DFT results

## MgMnSe2 [Cm, #8]
PBEsol+DMFT results
remark: not the ground state
maximum PM-phase persistent d-shell moment: 4.825 μB
maximum instantaneous local moment of a d shell: 4.843 μB

## Ti3Si [Pm-3n]
PBEsol+DMFT results
maximum PM-phase persistent d-shell moment: 0.244 μB
maximum instantaneous local moment of a d shell: 1.663 μB
effective mass enhancement: 1.235

## SnTi2 [I4/mmm, #139], +2.4% shear strain between [001] and [100]
PBEsol+DMFT results
maximum PM-phase persistent d-shell moment: 0.187 μB
maximum instantaneous local moment of a d shell: 1.683 μB
effective mass enhancement: 1.231

## Pt3Ti5 [P-4m2, #115]
PBEsol+DMFT results
maximum PM-phase persistent d-shell moment: 0.161 μB
maximum instantaneous local moment of a d shell: 1.628 μB
effective mass enhancement: 1.172

## Bi2Mn2Sr [P-3m1, #164]
PBEsol+DMFT results
remark: not the ground state
maximum PM-phase persistent d-shell moment: 4.048 μB
maximum instantaneous local moment of a d shell: 4.112 μB

## C15 TaCo2 [Fd-3m]
PBEsol+DMFT results
maximum PM-phase persistent d-shell moment: 0.273 μB
maximum instantaneous local moment of a d shell: 1.499 μB
effective mass enhancement: 1.411

## AlMoZn2 [P4/mmm, #123]
PBEsol+DMFT results
maximum PM-phase persistent d-shell moment: 0.286 μB
maximum instantaneous local moment of a d shell: 1.704 μB
effective mass enhancement: 1.213

## ScTi2N2 [Immm]
PBEsol+DMFT results
maximum PM-phase persistent d-shell moment: 0.103 μB
maximum instantaneous local moment of a d shell: 1.488 μB
effective mass enhancement: 1.146